Computed values

| compound | case | theory | remark | lower limit of the log₁₀ uptake-rate ratio, H-covered Ru to SiO2, at 250 °C | lower limit of the log₁₀ uptake-rate ratio, H-covered Ru to SiO2, at 350 °C | upper bound of log₁₀(rA/rB) with A = H-covered Ru and B = SiO2 at 250 °C | upper bound of log₁₀(rA/rB) with A = H-covered Ru and B = SiO2 at 350 °C |
|---|---|---|---|---|---|---|---|
| H(1 ML, fcc hollows)/Ru(0001) vs. amorphous SiO2 with 4.1 OH nm⁻² | initial uptake of tricarbonyl(trimethylenemethane)ruthenium with no inhibitor, P_prec = 10 Pa | transition-state theory on rev-vdW-DF2//r2SCAN+rVV10 (no better than guessing on published processes) | this method missed its lab check on sticking probabilities; first steps on ideal surfaces, not a film's selectivity; one patch of a glass that a learned potential made; the limits are for a further step that takes 1 s or no time; the reference surface relaxed to a lower form; the slab has a lower form; this approach missed its lab check on selectivity | -9.9 | -10.2 | -4.8 | -1.9 |